Calculations on molybdenum incorporated on the silicon sublattice (MoSi) in zinc-blende silicon carbide (3C polytype, charge 0, spin 1, about Td symmetry, nucleus: C with 4 Si at 1.88 to 1.89 Å, 4.78 Å from the atom with the most spin, mean of 12 alike) with HSE yield a smallest-magnitude principal value of the ¹³C hyperfine tensor of 1.58 MHz, an intermediate-magnitude principal value of the ¹³C hyperfine tensor of 1.63 MHz, a ¹³C hyperfine tensor eigenvalue with the largest absolute value of 2.34 MHz and a core spin-polarisation contribution to the ¹³C Fermi contact term of -0.04 MHz.